{"formula": "Ir-Rh-Co compound IrRh5Co4", "sg": "Cmmm, #65", "xc": "PBEsol", "remark": "not the ground state", "bulk modulus K [GPa]": 260}
{"formula": "yttrium scandium aluminum nitride Y3Sc2AlN6", "sg": "P4/mmm, #123", "xc": "PBEsol", "bulk modulus K [GPa]": 185}
{"formula": "silver cadmium indium sulfide AgCd2InS4", "sg": "I-42m, #121", "xc": "PBE0", "bulk modulus K [GPa]": 58}
{"formula": "rubidium potassium yttrium iodide RbK2YI6", "sg": "R-3, #148", "xc": "PBEsol", "bulk modulus K [GPa]": 10}
{"formula": "Y-Pd-Li-Hg compound Y6Pd2LiHg3", "sg": "I4mm, #107", "xc": "PBEsol", "bulk modulus K [GPa]": 73}
{"formula": "WHfS3Se", "sg": "P3m1, #156", "xc": "rVV10", "bulk modulus K [GPa]": 43}
{"formula": "Nb-Ag compound Nb5Ag", "sg": "Cmmm, #65", "xc": "PBEsol", "bulk modulus K [GPa]": 178}
{"formula": "Hf-Ta-Ga compound HfTaGa", "sg": "Fmmm, #69", "xc": "MACE-MPA-0 (machine-learned potential)", "bulk modulus K [GPa]": 154}
{"formula": "Fe-Rh-Al compound FeRhAl2", "sg": "P4/mmm, #123", "xc": "MACE-MPA-0 (machine-learned potential)", "bulk modulus K [GPa]": 195}
{"formula": "HfV2C2N", "sg": "P3m1", "xc": "PET-OMat-S (machine-learned potential)", "bulk modulus K [GPa]": 249}
{"formula": "cobalt gallium germanide Co2GaGe", "sg": "Fm-3m, #225", "xc": "MACE-MPA-0 (machine-learned potential)", "bulk modulus K [GPa]": 187}
{"formula": "HfNb2Te6", "sg": "P-31m", "xc": "rVV10", "bulk modulus K [GPa]": 34}